According to rev-vdW-DF2, the (1 0 0) surface plane of orthorhombic Al1 Ru3 Sc2 (Cmmm) (6.5-Å-thick slab) (remark: doubtful) has a density of states within about 0.2 eV of the Fermi level of 1.069 states/eV per atom.
According to LDA, the (1 0 0) surface plane of tetragonal Au1 Ca1 Cu1 Ge2 (I-4m2) (6.3-Å-thick slab) has a density of states within about 0.2 eV of the Fermi level of 0.404 states/eV per atom.
According to r2SCAN, the (11-20) surface plane of rhombohedral Cu2 Ni1 Ru1 (R3m) (3.9-Å-thick slab) (remark: doubtful: the cells may be in different spin or electronic states, so their differences needn't come from the stated change) has a density of states within about 0.2 eV of the Fermi level of 0.704 states/eV per atom.
According to LDA, a sheet of Ag2BrCl3 (Pm) (1 layer) has a density of states within about 0.2 eV of the Fermi level of 1.056 states/eV per atom.
At the PBEsol level, orthorhombic Co1 Fe3 Mn1 (Cmmm) shows a density of states within about 0.2 eV of the Fermi level of 0.933 states/eV per atom, a spin polarisation near the Fermi level of 25.49 %, a shear modulus (Hill average) of 107.6 GPa, a Young's modulus (Hill average) of 279.4 GPa, a largest spin moment on one atom of 2.655 μB and a Poisson's ratio (Hill average) of 0.298.
At the PBEsol level, a (110)-oriented film of Ag1 Bi1 Mg1 (thickness ≈ 12 Å, Hg substituted for the outermost Ag) shows a density of states within about 0.2 eV of the Fermi level of 0.440 states/eV per atom.
At the PBEsol level, rhombohedral Au2 Sn3 (R-3c) shows a density of states within about 0.2 eV of the Fermi level of 0.430 states/eV per atom.
At the rev-vdW-DF2 level, the (1 0 0) surface plane of tetragonal Ge2 La1 Pd1 Si1 (I4mm) (11.1-Å-thick slab) shows a density of states within about 0.2 eV of the Fermi level of 0.433 states/eV per atom.
At the vdW-DF-cx level, the (1 0 1) surface plane of tetragonal Ir2 Ni1 (I4/mmm) (10.4-Å-thick slab) shows a density of states within about 0.2 eV of the Fermi level of 1.404 states/eV per atom.
According to r2SCAN+rVV10, the (1 0 0) surface plane of tetragonal Co1 Si1 Y1 (P4/nmm) (3.9-Å-thick slab) has a density of states within about 0.2 eV of the Fermi level of 0.729 states/eV per atom.
According to HSEsol, the (11-20) surface plane of hexagonal Ag3 Cu1 (P-6m2) (8.4-Å-thick slab) has a density of states within about 0.2 eV of the Fermi level of 0.215 states/eV per atom.
At the HSE06 level, the (110) surface of HfTiCu (I4mm) (6.4 Å film) shows a density of states within about 0.2 eV of the Fermi level of 0.981 states/eV per atom.